Simulation summary

PBE0-D3(BJ)//ωB97X-D3(BJ) run on gas-phase dissociation TaCl3(NMe2) → TaCl2(NMe2) + Cl (remark: not checked against measurements; a ground state's spin is unsure) finished: bond dissociation energy at 0 K = 4.67 eV
r2SCAN-D4//ωB97X-D3(BJ) run on the gas-phase dissociation Pd(OAc)2 → Pd(OAc) + OAc (remark: not checked against measurements) finished: bond dissociation energy at 0 K = 3.54 eV
CCSD(T)//ωB97X-D3(BJ) run on the gas-phase dissociation MoO2Cl(OMe) → MoOCl(OMe) + O (remark: not checked against measurements; some of this molecule's thresholds have a large triples correction) finished: bond dissociation energy at 0 K = 6.43 eV
r2SCAN-D4//ωB97X-D3(BJ) run on gas-phase dissociation Mo(O)MeCl → MoMeCl + O (remark: not checked against measurements) finished: bond dissociation energy at 0 K = 6.73 eV
PBE0-D3(BJ)//ωB97X-D3(BJ) run on gas-phase dissociation MoCl(NCMe)2 → MoCl(NCMe) + MeCN, NCMe: acetonitrile (remark: not checked against measurements; a ground state's spin is unsure) finished: bond dissociation energy at 0 K = 0.33 eV
r2SCAN-D4//ωB97X-D3(BJ) run on RuH(PF3)2 → Ru(PF3)2 + H (gas phase) (remark: not checked against measurements; a ground state's spin is unsure) finished: bond dissociation energy at 0 K = 2.84 eV
CCSD(T)//ωB97X-D3(BJ) run on gas-phase SnI homolysis to Sn and I (remark: not checked against measurements; an atom's spin-orbit lowering may be too small) finished: bond dissociation energy at 0 K = 2.67 eV
ωB97M-V//ωB97X-D3(BJ) run on the gas-phase dissociation CrO2(NH2)2 → CrO(NH2)2 + O (remark: not checked against measurements; unsure, as CCSD(T) disagrees; the double hybrid and the other functionals disagree; a structure keeps a stray imaginary mode) finished: bond dissociation energy at 0 K = 4.26 eV